monoclinic PbSnZn2Te4 (C2/m) was studied in PET-MAD-S 1.6 (machine-learned potential), where its bulk modulus B equals 46 GPa.
tetragonal BaIr2BP (I4mm) was studied in PBEsol, where its mean atomic volume equals 18.2 Å³/atom.
orthorhombic Cs2AgAs (Cmcm) (+3% biaxial strain in the (001) plane) was studied in PBEsol, where its mean atomic volume equals 36.2 Å³/atom.
cubic MgY3O (Pm-3m) (on the lattice of MgLa3O) was studied in PBEsol, where its average nearest-neighbor distance equals 2.731 Å and its mean distance between the yttrium site and the 2 closest atoms equals 2.522 Å.